Computed values

Compound  System  Functional  Remark  Result
amorphous SiO2 with 4.1×10¹⁴ OH/cm²  reaction Ru(tmm)(CO)3 → Ru(tmm)(CO)2* + CO (Ru(tmm)(CO)3 = tricarbonyl(trimethylenemethane)ruthenium) at a full inhibitor layer of butanoic acid (bound by nPrCOOH + OH* → C4H7O2* + H2O; 3.4 per nm²), less one molecule per cell,, supercell area 1.45 nm², p_gas = 10 Pa  transition-state theory on ωB97M-V//r2SCAN+rVV10  not checked against measurements; an unconfirmed saddle; one patch of a glass that a learned potential made; the slab has a lower form; with estimated vibrations  log10 of the net rate per site in s⁻¹ at 150 °C, ignoring competing reactions -12.4; log10 of the net rate per site in s⁻¹ at 250 °C, ignoring competing reactions -10.4; log10 of the net rate per site in s⁻¹ at 350 °C, ignoring competing reactions -9.0
gas-phase electron-impact dissociative ionization e + CHF2CF2CH2F → CH2FCF2⁺ + CHF2 + 2e  parent molecule: 1,1,2,2,3-pentafluoropropane  CCSD(T)//ωB97X-D3(BJ)  -  thermochemical threshold E_th(0 K) 12.34 eV
CaF2-type CoSi2  substitutional As impurity at the Si site (As_Si)  DFT-r2SCAN  not checked against measurements  relaxation volume ΔV_rel 2.8 Å³; biaxial strain coefficient of the formation energy, (001) plane, tensile strain positive -28 meV/%; slope of defect formation energy vs. axial tensile strain, uniaxial stress in the [100] direction -9 meV/%
the gas-phase dissociative ionization e⁻ + V(vinyl)Cl3 → V(vinyl)Cl2⁺ + Cl + 2 e⁻  -  ωB97M-V//ωB97X-D3(BJ)  not checked against measurements; a ground state's spin is unsure  thermochemical threshold E_th(0 K) 11.47 eV